Simulation summary

With r²SCAN, we obtain for a neutral interstitial H atom (H_{i}) in LaRuIrP2 (space group P4/nmm) (supercell size: 30 atoms) a DOS near EF (about ±0.4 eV) of 0.333 states/eV per atom.